DFT results

RPBE gives GB diffusion of O in fcc Cu, Σ9 (221)[1-10] symmetric tilt boundary (remark: the same calculation in r2SCAN missed its lab check) a segregation energy relative to the most stable site in bulk Cu (negative = favourable) of -0.76 eV.